crystal  symmetry  method  ionization energy [eV]
tetragonal Ag₂Hg₂CdTe₄(101) slab  I4̄2m  r2SCAN+rVV10  5.23
normal spinel MgIn₂O₄(100) slab  -  r2SCAN  5.89
monoclinic NaBaMgGeN₃(110) slab  C2/m  r2SCAN  2.54
tetragonal ordered GaSb₀.₇₅As₀.₂₅(102) slab  I4̄2m  r2SCAN+rVV10  4.81